orthorhombic BaO3Sn2 (space group Pca2_1), As incorporated on the O sublattice (site 2 of 3), 1 in 12 / PBEsol+D3(BJ) (remark: doubtful: it includes the strain energy of another functional's geometry) / ΔE_sub 4.80 eV
RhPoBr (space group C2/m), sheet, 2 layers / HSE06+D3 / theoretical band gap 1.66 eV